At the r2SCAN meta-GGA level, Ni₄RhTa (space group F4̄3m) ((111) plane strained biaxially by -2%) shows a N(E) within ~0.2 eV of E_F of 0.989 states/eV per atom, a total energy per atom referenced to zero strain of 14.49 meV/atom and a half-trace of the in-plane stress tensor (compression negative) of -10.18 GPa.
According to HSE06 hybrid DFT, CrTa₃Zr₂ (space group R3̄m) (ε_[11̄00] = +1.2%, uniaxial) has a N(E) within ~0.2 eV of E_F of 0.745 states/eV per atom.